anatase TiO2 (I41/amd), Cr on Ti's site, charge 0, spin 1, about C2v symmetry, nucleus: Cr with 6 O at 1.77 to 2.06 Å, part of the defect and with the most spin | DD-PBE0 on HSE06 geometries (remark: transition-metal guests' couplings missed their lab check; the orbital term is left out, and may be large) | isotropic ⁵³Cr hyperfine coupling a 29.2 MHz | axial ⁵³Cr hyperfine coupling b (A∥ = a + 2b) -13.0 MHz